Simulation summary

r²SCAN run on VMoC (P3m1), no spin finished: heat of formation = -0.36 eV per atom
r²SCAN run on half-Heusler TiPtSn finished: heat of formation = -0.94 eV per atom